DFT results

At the RPBE on rescaled rev-vdW-DF2 geometries level, Zn in place of one Rh atom 4.3 Å below the Rh(111) surface (remark: the same calculation in rev-vdW-DF2 missed its lab check on pure metals) shows a substitution energy of Zn for Rh relative to bulk Zn and bulk Rh of -0.28 eV. At the BEEF-vdW on rescaled rev-vdW-DF2 geometries level, a single iodine solute atom on a substitutional site 4.2 Å below the (0001) surface of ruthenium (remark: the same calculation in rev-vdW-DF2 missed its lab check on pure metals) shows an incorporation energy of I in place of Ru (I supplied by gaseous HI minus ½ H2, displaced atom going to crystalline Ru) of 3.65 eV. At the r2SCAN+rVV10 on rescaled rev-vdW-DF2 geometries level, Ge substituting for one Mo atom 4.0 Å beneath the stepped Mo(321) surface (remark: the same calculation in rev-vdW-DF2 missed its lab check on pure metals) shows a substitution energy of Ge for Mo relative to bulk Ge and bulk Mo of 0.07 eV. According to rev-vdW-DF2, the IrAl(110) slab with one Mo atom substituted at the Ir site 4.4 Å below its Al/Ir-terminated surface (remark: this method missed its lab check on pure metals) has a substitution energy of Mo for Ir relative to bulk Mo and bulk Ir of 2.16 eV. According to rev-vdW-DF2, phosphorus incorporated at one Al lattice site 5.7 Å beneath the NiAl(100) surface (Al-terminated) (remark: this method missed its lab check on pure metals; the clean slab may be magnetic; run without spin, though it may be magnetic) has a substitution energy of P for Al (P referenced to gas-phase PH3 minus 3/2 H2, Al to solid Al) of 0.87 eV. At the BEEF-vdW on rescaled rev-vdW-DF2 geometries level, substitutional Cl on one Si site 0.5 Å below the Si-terminated (112) surface of tetragonal MoSi2 (off-site relaxation of Cl) (remark: the same calculation in rev-vdW-DF2 missed its lab check on pure metals) shows an incorporation energy of Cl in place of Si (Cl supplied by gaseous HCl minus ½ H2, displaced atom going to crystalline Si) of -0.22 eV and an energy of segregation from the corresponding site 4.4 Å deep to this site (negative if favorable) of -4.25 eV. According to BEEF-vdW on rescaled rev-vdW-DF2 geometries, C substituting for one Si atom at a depth of 3.1 Å in Si-terminated C54 TiSi2(111) (c > b > a cell setting, C does not stay on the site when relaxed) (remark: the same calculation in rev-vdW-DF2 missed its lab check on pure metals; the clean surface is partly reconstructed) has a C-on-Si formation energy E_form (chemical potentials: gas-phase CH4 − 2 H2 for C, elemental solid for Si) of 3.76 eV and an energy of segregation from the corresponding site 4.4 Å deep to this site (negative if favorable) of -0.24 eV. According to r2SCAN+rVV10 on rescaled rev-vdW-DF2 geometries, nitrogen incorporated at one Si lattice site 4.1 Å beneath the NbSi2(10-12) surface (Si-terminated) (off-site relaxation of N) (remark: the same calculation in rev-vdW-DF2 missed its lab check on pure metals) has a substitution energy of N for Si (N referenced to gas-phase NH3 minus 3/2 H2, Si to solid Si) of 3.24 eV. At the RPBE on rescaled rev-vdW-DF2 geometries level, W in place of one Ni atom 4.0 Å below the Ni/Si-terminated NiSi(111) surface (axes b < a < c) (remark: the same calculation in rev-vdW-DF2 missed its lab check on pure metals) shows a W-for-Ni substitutional energy E_subst (reference states: pure solid W, pure ferromagnetic solid Ni) of 1.78 eV. According to BEEF-vdW on rescaled rev-vdW-DF2 geometries, I in place of one Si atom 3.1 Å below the Ni-terminated δ-Ni2Si(100) surface (axes b < a < c) (remark: the same calculation in rev-vdW-DF2 missed its lab check on pure metals; the clean slab may be magnetic; metastable, as a structure with a displaced host atom lies lower) has an incorporation energy of I in place of Si (I supplied by gaseous HI minus ½ H2, displaced atom going to crystalline Si) of 4.08 eV. At the DFT-r2SCAN level, Cu substituted at the Ta position in non-crystalline Ta2N (averaged over sites) (remark: not checked against measurements; a learned potential made the glass) shows a substitutional formation energy referenced to bulk Cu and bulk Ta of 1.54 eV. At the rev-vdW-DF2 level, substitutional Si on one Al site 2.3 Å below the Al-terminated θ-CuAl2(001) surface (remark: this method missed its lab check on pure metals) shows a substitution energy of Si for Al relative to bulk Si and bulk Al of 0.51 eV and an energy of segregation from the corresponding site 4.7 Å deep to this site (negative if favorable) of 0.01 eV. At the PBEsol on r2SCAN geometries level, Li substituted at the Ti position in non-crystalline Ti42C17N41 (averaged over sites) (remark: not checked against measurements; a learned potential made the glass) shows a substitutional formation energy referenced to bulk Li and bulk Ti of 2.46 eV. At the BEEF-vdW on rescaled rev-vdW-DF2 geometries level, Sb in place of one Ir atom 0.7 Å below the stepped Ir(211) surface (Sb relaxes off the site) (remark: the same calculation in rev-vdW-DF2 missed its lab check on pure metals; metastable, as the impurity lies lower away from the site) shows a substitution energy of Sb for Ir (Sb referenced to gas-phase SbH3 minus 3/2 H2, Ir to solid Ir) of -2.45 eV and an energy of segregation from the corresponding site 4.6 Å deep to this site (negative if favorable) of -2.38 eV. At the RPBE on rescaled rev-vdW-DF2 geometries level, Si-terminated Mo3Si(110) with one Mo atom 0.6 Å below the surface replaced by Al (remark: the same calculation in rev-vdW-DF2 missed its lab check on pure metals) shows a substitution energy of Al for Mo relative to bulk Al and bulk Mo of 0.27 eV and an energy of segregation from the corresponding site 4.1 Å deep to this site (negative if favorable) of -0.44 eV. According to BEEF-vdW on rescaled rev-vdW-DF2 geometries, O in place of one Ta atom 0.6 Å below the N-terminated ε-TaN(10-11) surface (O relaxes off the site) (remark: the same calculation in rev-vdW-DF2 missed its lab check on pure metals; metastable, as the impurity lies over 1 eV lower away from the site) has a substitution energy of O for Ta (O referenced to gas-phase H2O minus H2, Ta to solid Ta) of 0.93 eV. At the rev-vdW-DF2 level, Al-terminated Al3Ti(110) with one Ti atom 4.0 Å below the surface replaced by Sb (off-site relaxation of Sb) (remark: this method missed its lab check on pure metals) shows a substitution energy of Sb for Ti (Sb referenced to gas-phase SbH3 minus 3/2 H2, Ti to solid Ti) of 0.82 eV. According to BEEF-vdW on rescaled rev-vdW-DF2 geometries, S substituting for one W atom in the first layer of the W(110) surface (off-site relaxation of S) (remark: the same calculation in rev-vdW-DF2 missed its lab check on pure metals; metastable, as the impurity lies lower away from the site) has a substitution energy of S for W (S referenced to gas-phase H2S minus H2, W to solid W) of -1.43 eV and an energy of segregation from the corresponding site 4.4 Å deep to this site (negative if favorable) of -3.95 eV. According to RPBE on rescaled rev-vdW-DF2 geometries, a ferromagnetic Ni(100) slab with one Al-for-Ni substitution 1.7 Å below the surface (remark: the same calculation in rev-vdW-DF2 missed its lab check on pure metals) has an Al-for-Ni substitutional energy E_subst (reference states: pure solid Al, pure ferromagnetic solid Ni) of -1.50 eV and an energy of segregation from the corresponding site 5.2 Å deep to this site (negative if favorable) of 0.02 eV. According to rev-vdW-DF2, Br in place of one Cu atom 4.1 Å below the Cu(111) surface (remark: this method missed its lab check on pure metals) has an incorporation energy of Br in place of Cu (Br supplied by gaseous HBr minus ½ H2, displaced atom going to crystalline Cu) of 2.20 eV. According to rev-vdW-DF2, the Al3Sc(111) slab with one Pd atom substituted at the Sc site 2.6 Å below its Al/Sc-terminated surface (remark: this method missed its lab check on pure metals) has a substitution energy of Pd for Sc relative to bulk Pd and bulk Sc of 0.72 eV and an energy of segregation from the corresponding site 4.9 Å deep to this site (negative if favorable) of -0.53 eV. According to BEEF-vdW on rescaled rev-vdW-DF2 geometries, substitutional Mg at the Si site 1.4 Å below the Si-terminated (011) surface of MnP-type RhSi (b < a < c setting) (remark: the same calculation in rev-vdW-DF2 missed its lab check on pure metals) has a substitution energy of Mg for Si relative to bulk Mg and bulk Si of 1.55 eV and an energy of segregation from the corresponding site 4.2 Å deep to this site (negative if favorable) of 0.12 eV. At the rev-vdW-DF2 level, Mo in place of one Co atom 4.3 Å below the Co/Si-terminated CoSi(100) surface (remark: this method missed its lab check on pure metals; the clean slab may be magnetic) shows a Mo-for-Co substitutional energy E_subst (reference states: pure solid Mo, pure ferromagnetic solid Co) of 1.90 eV.